Calculated properties

Pt substituting for Ta (site 1 of 2) in 6R-TaS2 in R3m (1 in 8) was studied in rev-vdW-DF2, where its density of states within about 0.4 eV of the Fermi level equals 0.526 states/eV per atom.
A (112̄0)-oriented surface of Pb₂CdSeTe₂ in P3m1 (thickness t = 6.6 Å) was studied in HISS, where its electron affinity equals 4.09 eV.
Within r2SCAN, a lithium-on-vanadium substitution (Li(V)) in wolframite-type InVO₄ (substitution level 1/4) is found to have a largest spin moment on one atom of 0.601 μB.
Fe₄Pd₅ in I4/mmm was studied in PBEsol, where its computed band gap equals 0.00 eV.
A tantalum-on-magnesium substitution (Ta(Mg)) in Mg₂C₃ in Pnnm (substitution level 1/16) was studied in PBEsol (remark: doubtful), where its substitution energy equals 2.15 eV.
A nitrogen-on-oxygen substitution (N(O)) (4-fold site) in CaBi₂SnO₆ in R3 (substitution level 1/18) was studied in WC (remark: doubtful: the cells may differ in a second way, such as a distortion that only some of them made, so their differences needn't come from the stated change), where its computed widest gap near the Fermi level equals 1.801 eV and its computed gap between filled and empty levels equals 0.707 eV.
The (311) surface of L12 Ni3Fe in Pm-3m (4.2 Å film) was studied in r2SCAN, where its surface energy equals 2.63 J/m².
Experiment gives ZnTe (F-43m) an electron mass of 0.124 m_e. Within r2SCAN+D3(BJ), ZnTe in R3̄m (remark: doubtful) is found to have an electron effective mass of 0.17 electron masses.
Si substituting for Al in ZrPt3Al2 in P63/mmc (1 in 12) was studied in HSE06, where its density of states within about 0.4 eV of the Fermi level equals 0.324 states/eV per atom.
An atomically thin sheet of AlPSiS in P3m1 (1L) was studied in HSE06+D3 (remark: doubtful), where its ionization energy equals 6.81 eV.
Within HSE06, the (110) surface of Ta3Mo in Fm-3m (6.9 Å film) is found to have a work function of 4.87 eV.
Within SCAN+rVV10, a (001) slab of SrGe (approximately 10 Å thick) (remark: doubtful) is found to have a density of states within about 0.2 eV of the Fermi level of 0.333 states/eV per atom.
Within HSE06, a (101̄0) slab of SrPt₂CuSi₂ (thickness: approx. 11 Å, indexing: ordered cell, substitution: Ni for outermost Pt) is found to have a computed band gap of 0.00 eV.
Within PET-MAD-S 1.6 (machine-learned potential), Ag2ZnAsSe2S2 in C2 is found to have a transverse speed of sound in a polycrystal of 1.325 km/s and an elastic Debye temperature of 155.5 K.
Within r2SCAN, Cd₃Zn₃Te₃SSe₂ in Cm is found to have a computed band gap of 0.89 eV.
A titanium-on-yttrium substitution (Ti(Y)) in perovskite YGaO₃ (substitution level 1/8) was studied in r2SCAN+rVV10, where its net spin moment of the cell equals 1 μB and its largest spin moment on one atom equals 0.820 μB.